Computed values

La3Y2Au3 (Immm) | r2SCAN | imaginary part of the interband dielectric function at 0.5 eV 67 | imaginary part of the interband dielectric function at 0.75 eV 48 | imaginary part of the interband dielectric function at 1 eV 37 | imaginary part of the interband dielectric function at 1.25 eV 26 | imaginary part of the interband dielectric function at 1.5 eV 20 | imaginary part of the interband dielectric function at 2 eV 17
La2Ni2Zn (C2/c) | r2SCAN | imaginary part of the interband dielectric function at 3 eV 14 | imaginary part of the interband dielectric function at 5 eV 5.1
BaCuTe2Se4 (I-42m) | r2SCAN+rVV10 | imaginary part of the interband dielectric function at 0.5 eV 24 | imaginary part of the interband dielectric function at 0.75 eV 30 | imaginary part of the interband dielectric function at 1 eV 23 | imaginary part of the interband dielectric function at 1.25 eV 13 | imaginary part of the interband dielectric function at 1.5 eV 7.8 | imaginary part of the interband dielectric function at 2 eV 5.8
V4Mn3Co (Pmmm) | r2SCAN | imaginary part of the interband dielectric function at 3 eV 25 | imaginary part of the interband dielectric function at 5 eV 10
MgZn6Ga (Pmm2) | r2SCAN | imaginary part of the interband dielectric function at 0.5 eV 124 | imaginary part of the interband dielectric function at 0.75 eV 68 | imaginary part of the interband dielectric function at 1 eV 50 | imaginary part of the interband dielectric function at 1.25 eV 51 | imaginary part of the interband dielectric function at 1.5 eV 47 | imaginary part of the interband dielectric function at 2 eV 30
MgAu6Sb (P4/mmm) | r2SCAN | imaginary part of the interband dielectric function at 3 eV 8.9 | imaginary part of the interband dielectric function at 5 eV 5.2
CaAl12 (I4/mmm) | r2SCAN | imaginary part of the interband dielectric function at 0.5 eV 188 | imaginary part of the interband dielectric function at 0.75 eV 122 | imaginary part of the interband dielectric function at 1 eV 81 | imaginary part of the interband dielectric function at 1.25 eV 73 | imaginary part of the interband dielectric function at 1.5 eV 49 | imaginary part of the interband dielectric function at 2 eV 29
Nb2Pd4Pt (C2/m) | r2SCAN | imaginary part of the interband dielectric function at 0.5 eV 53 | imaginary part of the interband dielectric function at 0.75 eV 38 | imaginary part of the interband dielectric function at 1 eV 30 | imaginary part of the interband dielectric function at 1.25 eV 32 | imaginary part of the interband dielectric function at 1.5 eV 29 | imaginary part of the interband dielectric function at 2 eV 27
NdPtAl (Pnma) | r2SCAN | imaginary part of the interband dielectric function at 0.5 eV 60 | imaginary part of the interband dielectric function at 0.75 eV 58 | imaginary part of the interband dielectric function at 1 eV 46 | imaginary part of the interband dielectric function at 1.25 eV 37 | imaginary part of the interband dielectric function at 1.5 eV 25 | imaginary part of the interband dielectric function at 2 eV 16
Zr2Au3 (I4/mmm) | r2SCAN | imaginary part of the interband dielectric function at 3 eV 14 | imaginary part of the interband dielectric function at 5 eV 12
AgAl6 (P-1) | r2SCAN | imaginary part of the interband dielectric function at 0.5 eV 164 | imaginary part of the interband dielectric function at 0.75 eV 76 | imaginary part of the interband dielectric function at 1 eV 43 | imaginary part of the interband dielectric function at 1.25 eV 28 | imaginary part of the interband dielectric function at 1.5 eV 23 | imaginary part of the interband dielectric function at 2 eV 32
Nb2PtAl (P4/mmm) | r2SCAN | imaginary part of the interband dielectric function at 3 eV 11 | imaginary part of the interband dielectric function at 5 eV 9.0
Sr2Pd6Si (R-3m) | r2SCAN | imaginary part of the interband dielectric function at 0.5 eV 41 | imaginary part of the interband dielectric function at 0.75 eV 34 | imaginary part of the interband dielectric function at 1 eV 23 | imaginary part of the interband dielectric function at 1.25 eV 17 | imaginary part of the interband dielectric function at 1.5 eV 22 | imaginary part of the interband dielectric function at 2 eV 16
Nb4SnC2P (P-6m2) | r2SCAN | imaginary part of the interband dielectric function at 3 eV 14 | imaginary part of the interband dielectric function at 5 eV 13
Ca2TiPt4Ge3 (P-4m2) | r2SCAN | imaginary part of the interband dielectric function at 0.5 eV 62 | imaginary part of the interband dielectric function at 0.75 eV 30 | imaginary part of the interband dielectric function at 1 eV 21 | imaginary part of the interband dielectric function at 1.25 eV 20 | imaginary part of the interband dielectric function at 1.5 eV 20 | imaginary part of the interband dielectric function at 2 eV 18
stannite Cu2HgSnSe4 | r2SCAN | imaginary part of the interband dielectric function at 3 eV 4.9 | imaginary part of the interband dielectric function at 5 eV 7.7
ZrTiAsP (P63mc) | r2SCAN | imaginary part of the interband dielectric function at 0.5 eV 50 | imaginary part of the interband dielectric function at 0.75 eV 42 | imaginary part of the interband dielectric function at 1 eV 34 | imaginary part of the interband dielectric function at 1.25 eV 27 | imaginary part of the interband dielectric function at 1.5 eV 22 | imaginary part of the interband dielectric function at 2 eV 19
La2Zn3GaAl4 (P-4m2) | r2SCAN | imaginary part of the interband dielectric function at 3 eV 19 | imaginary part of the interband dielectric function at 5 eV 7.9
Pt4In (I4/m) | r2SCAN | imaginary part of the interband dielectric function at 0.5 eV 79 | imaginary part of the interband dielectric function at 0.75 eV 55 | imaginary part of the interband dielectric function at 1 eV 46 | imaginary part of the interband dielectric function at 1.25 eV 38 | imaginary part of the interband dielectric function at 1.5 eV 37 | imaginary part of the interband dielectric function at 2 eV 27
Ir2ZnB2 (I4/mmm) | r2SCAN | imaginary part of the interband dielectric function at 0.5 eV 33 | imaginary part of the interband dielectric function at 0.75 eV 26 | imaginary part of the interband dielectric function at 1 eV 18 | imaginary part of the interband dielectric function at 1.25 eV 15 | imaginary part of the interband dielectric function at 1.5 eV 11 | imaginary part of the interband dielectric function at 2 eV 10
Sr2Ag3Zn4Al (P-4m2) | r2SCAN | imaginary part of the interband dielectric function at 0.5 eV 93 | imaginary part of the interband dielectric function at 0.75 eV 49 | imaginary part of the interband dielectric function at 1 eV 38 | imaginary part of the interband dielectric function at 1.25 eV 29 | imaginary part of the interband dielectric function at 1.5 eV 21 | imaginary part of the interband dielectric function at 2 eV 13
B2 CaTl | r2SCAN | imaginary part of the interband dielectric function at 0.5 eV 22 | imaginary part of the interband dielectric function at 0.75 eV 19 | imaginary part of the interband dielectric function at 1 eV 23 | imaginary part of the interband dielectric function at 1.25 eV 19 | imaginary part of the interband dielectric function at 1.5 eV 13 | imaginary part of the interband dielectric function at 2 eV 5.0
MgFeRh2C (P4/mmm) | r2SCAN | imaginary part of the interband dielectric function at 3 eV 17 | imaginary part of the interband dielectric function at 5 eV 5.9
Pd21Sn2P6 (Fm-3m) | r2SCAN | imaginary part of the interband dielectric function at 0.5 eV 106 | imaginary part of the interband dielectric function at 0.75 eV 79 | imaginary part of the interband dielectric function at 1 eV 53 | imaginary part of the interband dielectric function at 1.25 eV 39 | imaginary part of the interband dielectric function at 1.5 eV 25 | imaginary part of the interband dielectric function at 2 eV 19
Cu2SnTe3 (Imm2) | r2SCAN+rVV10 | imaginary part of the interband dielectric function at 3 eV 10 | imaginary part of the interband dielectric function at 5 eV 7.9
ScMg3Ag4 (P4/mmm) | r2SCAN | imaginary part of the interband dielectric function at 3 eV 6.9 | imaginary part of the interband dielectric function at 5 eV 3.9
CuBSe2 (C2/m) | r2SCAN | imaginary part of the interband dielectric function at 0.5 eV 29 | imaginary part of the interband dielectric function at 0.75 eV 7.9 | imaginary part of the interband dielectric function at 1 eV 7.3 | imaginary part of the interband dielectric function at 1.25 eV 9.0 | imaginary part of the interband dielectric function at 1.5 eV 10 | imaginary part of the interband dielectric function at 2 eV 4.6
Y5SbTe4 (I4/mmm) | r2SCAN+rVV10 | imaginary part of the interband dielectric function at 3 eV 5.2 | imaginary part of the interband dielectric function at 5 eV 8.6
Sr2NbO4 (I4/mmm) | r2SCAN | imaginary part of the interband dielectric function at 3 eV 0.24 | imaginary part of the interband dielectric function at 5 eV 3.9
PrAu3Al7 (R-3c) | r2SCAN | imaginary part of the interband dielectric function at 0.5 eV 22 | imaginary part of the interband dielectric function at 0.75 eV 19 | imaginary part of the interband dielectric function at 1 eV 29 | imaginary part of the interband dielectric function at 1.25 eV 32 | imaginary part of the interband dielectric function at 1.5 eV 30 | imaginary part of the interband dielectric function at 2 eV 31
SrY3Al8 (R3m) | r2SCAN | imaginary part of the interband dielectric function at 3 eV 14 | imaginary part of the interband dielectric function at 5 eV 6.5
Ca3PtAl3Sn2 (P-62m) | r2SCAN | imaginary part of the interband dielectric function at 3 eV 13 | imaginary part of the interband dielectric function at 5 eV 5.8